Simulation summary

| Compound | Space group | Case | Theory | Remark | Result |
|---|---|---|---|---|---|
| CuAl7 | Fm-3m | - | r²SCAN | - | lattice constant a 7.877 Å |
| USbTe(100) slab | P4/nmm | 10.6 Å thick layer | GGA-PBEsol | - | surface energy 0.97 J/m2 |
| Au4Ag3Al | P4/mmm | neutral Au vacancy defect (12-fold site), simulation box of 32 atoms | r²SCAN | - | mean outward shift of the defect site's first shell of neighbours -0.038 Å; largest shift of a host atom 0.061 Å |
| ordered TiAuAl0.75In0.25 | Imm2 | - | r²SCAN | doubtful: the average over energy may be far from the value at the Fermi level itself, and can even change the other way | density of states within about 0.4 eV of the Fermi level 0.777 states/eV per atom |